Calculated properties

Si0.5Ge0.5(100)-2×1 passivated with one chlorine atom per dimer atom, one impact of a neutral 50 eV Ar atom, incident at 55° from the normal, on a line that passes 1.64 Å from Cl 2.0 Å above the top and 1.44 Å from Cl 1.9 Å above the top, slab at 0 K, at the moment of the greatest force on the projectile by r2SCAN molecular dynamics (remark: one trajectory, not a mean) => force on the projectile 27.2 eV/Å, distance from the projectile to the nearest Cl atom 1.70 Å, depth of the projectile (below the host's highest atom, negative above it) -2.76 Å, kinetic energy of the projectile 31.45 eV
single-layer MoS2 nanosheet, one impact of a neutral 25 eV Ne atom, incident along the normal, aimed at a point 0.1 Å from the highest Mo atom, on a line that passes 1.77 Å from S at the top and 1.80 Å from S at the top, slab at 0 K, at the moment of the greatest force on the projectile by r2SCAN molecular dynamics (remark: one trajectory, not a mean) => force on the projectile 44.3 eV/Å, distance from the projectile to the nearest Mo atom 1.46 Å, depth of the projectile (below the host's highest atom, negative above it) 0.17 Å, kinetic energy of the projectile 0.08 eV
H-terminated Si(100)-(2×1) (one H per dimer atom), one impact of a neutral 25 eV Ne atom, normal incidence, impact parameter 1.92 Å to Si (1.2 Å below the top) and 0.14 Å to another Si (2.5 Å below the top), slab at 0 K, at the instant of peak force on the projectile by r2SCAN molecular dynamics (remark: one trajectory, not a mean) => force on the projectile 41.3 eV/Å, distance from the projectile to the nearest Si atom 1.22 Å, kinetic energy of the projectile 4.27 eV
bare Ru(0001), one impact of a neutral 50 eV Ar atom, incident along the normal, aimed at a point 0.1 Å from the middle of the widest gap between the top atoms, on a line that passes 1.46 Å from Ru at the top and 1.58 Å from Ru at the top, slab at 0 K, at the moment of the greatest force on the projectile by r2SCAN molecular dynamics (remark: one trajectory, not a mean) => force on the projectile 52.5 eV/Å, distance from the projectile to the nearest Ru atom 1.52 Å, depth of the projectile (below the host's highest atom, negative above it) 0.68 Å, kinetic energy of the projectile 2.08 eV
uncovered Pt(111) substrate, one impact of a neutral 4 eV Xe atom, snapshot at maximum force on the projectile, 45° off normal, 0 K slab, initial line of flight 1.61 and 0.84 Å from two outermost-layer Pt atoms by r2SCAN molecular dynamics (remark: one trajectory, not a mean) => force on the projectile 7.0 eV/Å, distance from the projectile to the nearest Pt atom 2.28 Å, depth of the projectile (below the host's highest atom, negative above it) -2.23 Å, kinetic energy of the projectile 2.43 eV
(0001) face of graphite, one impact of a neutral 80 eV Ar atom, perpendicular incidence, impact site 0.1 Å from the centre of the largest hollow among the top atoms, path missing one top C by 1.32 Å and another top C by 1.36 Å, slab temperature 0 K, at the time of peak projectile force by r2SCAN molecular dynamics (remark: one trajectory, not a mean) => force on the projectile 39.2 eV/Å, distance from the projectile to the nearest C atom 1.66 Å, depth of the projectile (below the host's highest atom, negative above it) -0.85 Å, kinetic energy of the projectile 47.82 eV
rearranged form of amorphous Al2O3 with F, one impact of a neutral 50 eV Ar atom, incident along the normal, aimed at a point 0.1 Å from the middle of the widest gap between the top atoms, on a line that passes 0.39 Å from Al 1.4 Å below the top and 1.55 Å from O 0.9 Å below the top, slab at 0 K, at the moment of the greatest force on the projectile by r2SCAN molecular dynamics (remark: one trajectory, not a mean; a learned potential made the glass) => force on the projectile 85.7 eV/Å, distance from the projectile to the nearest Al atom 1.35 Å, kinetic energy of the projectile 13.95 eV
uncovered (-111) face of HfO2 in the monoclinic phase, one impact of a neutral 25 eV Ar atom, tilted 55° from normal incidence, impact parameter 1.80 Å relative to Hf 1.2 Å under the top and 1.58 Å relative to O 0.4 Å under the top, 0 K, at the instant of greatest force acting on the projectile by r2SCAN molecular dynamics (remark: one trajectory, not a mean) => force on the projectile 18.6 eV/Å, distance from the projectile to the nearest O atom 1.69 Å, depth of the projectile (below the host's highest atom, negative above it) -0.54 Å, kinetic energy of the projectile 10.06 eV
α-quartz SiO2(0001) with 9.7 geminal silanols per nm², one impact of a neutral 50 eV Ar atom, incident along the normal, aimed at a point 0.1 Å from the highest Si atom, on a line that passes 1.36 Å from O at the top and 1.42 Å from O 0.2 Å below the top, slab at 0 K, at the moment of the greatest force on the projectile by r2SCAN molecular dynamics (remark: one trajectory, not a mean) => force on the projectile 68.5 eV/Å, distance from the projectile to the nearest Si atom 1.41 Å, depth of the projectile (below the host's highest atom, negative above it) -0.25 Å